According to r2SCAN+D3(BJ), neutral antisite Nb on the Ti sublattice in TiNb4C4 in I4/m (36-atom cell, chemical potentials of the pure elements) has a defect formation energy of 0.69 eV. According to SevenNet-0 (machine-learned potential), a neutral Ti vacancy in TiNbMo6 in P4/mmm (32-atom cell, chemical potentials of the pure elements) has a defect formation energy of 3.14 eV. According to PBEsol, a neutral Ti-on-W antisite (next to 4 Ta, 3 Ti and 1 W) in TiTaW2 in P-3m1 (36-atom cell, from the pure elements) has a defect formation energy of 0.23 eV. At the MS1 level, a neutral Al vacancy (9-fold site) in BaAuAl6 in P4/mmm (32-atom cell, chemical potentials of the pure elements) (remark: doubtful: it includes the strain energy of another functional's geometry) shows a defect formation energy of 1.61 eV. At the r2SCAN+D3(BJ) level, a neutral In vacancy (site 4 of 7) in In7P3As4 in R3m (42-atom cell, chemical potentials of the pure elements) (remark: doubtful: it includes the strain energy of another functional's geometry) shows a defect formation energy of 4.15 eV. At the HSE06 level, a neutral Ga-on-In antisite (2-fold site) in In2Ga6N7Sb in Pm (32-atom cell, from the pure elements) (remark: doubtful: it includes the strain energy of another functional's geometry) shows a defect formation energy of -0.29 eV. At the rev-vdW-DF2 level, the neutral N interstitial in Rh4Cu5 in I4/mmm (supercell of 27 atoms, under rhodium-rich conditions) (remark: doubtful: it includes the strain energy of another functional's geometry) shows a defect formation energy of 1.46 eV. According to r2SCAN, a neutral Pt vacancy (site 5 of 5) in Pt7Cu5 in Pmm2 (supercell of 36 atoms, under copper-rich conditions) has a defect formation energy of 1.15 eV. According to r2SCAN+rVV10, neutral antisite Co on the Cr sublattice in CrCo4Ga3 in P4/mmm (32-atom cell, chemical potentials of the pure elements) has a defect formation energy of -0.06 eV. At the PBEsol level, a neutral Bi vacancy in YGeBi in Cmcm (30-atom cell, from the pure elements) (remark: doubtful) shows a defect formation energy of -0.46 eV. According to MACE-MPA-0 (machine-learned potential), neutral antisite Ga on the Al sublattice (next to 3 N and 1 P) in ordered Ga1.25Al0.75NP in R3m (48-atom cell, chemical potentials of the pure elements) has a defect formation energy of 1.24 eV. At the r2SCAN level, a neutral La vacancy in LaYZnAl in F-43m (32-atom cell, chemical potentials of the pure elements) shows a defect formation energy of 2.12 eV. According to HSE06, a neutral Ti vacancy (site 2 of 2) in Ti4TaNb3C8 in C2/m (48-atom cell, from the pure elements) (remark: doubtful: it includes the strain energy of another functional's geometry) has a defect formation energy of 6.98 eV. At the r2SCAN level, neutral antisite Ni on the Se sublattice (site 3 of 3) in a sheet of ordered NiSe1.5S0.5 (36-atom cell, chemical potentials of the pure elements) shows a defect formation energy of 1.78 eV. According to r2SCAN, a neutral Sb vacancy (6-fold site) in YPd6Sb4 in P-6m2 (33-atom cell, from the pure elements) has a defect formation energy of 1.18 eV. At the HSE06 level, neutral interstitial Sn in NiSn2 in Fm-3m (supercell of 24 atoms, under tin-rich conditions) (remark: doubtful: it includes the strain energy of another functional's geometry) shows a defect formation energy of 3.96 eV.